First-principles data

Formula; Case; Theory; Remark; Mo-O bond distance [angstrom]; Smallest bond length d(Mo–Mo) [angstrom]; Longest Mo–Mo bond length [angstrom]; d(Mo–O_ads) [angstrom]
p(2×1)-O/Mo(110) (0.5 ML, threefold hollow); "surface Mo atom (bonded to O and 10 Mo, and to O of the adsorbate; 1.0 Å below the adsorbate-free surface's top heavy atom) beside intact adsorbed tricarbonyl(1,3-cyclohexadiene)ruthenium, coverage 0.89 per nm²"; r²SCAN+rVV10; a bond of the surface opens; 2.04; 2.57; 3.20; 2.16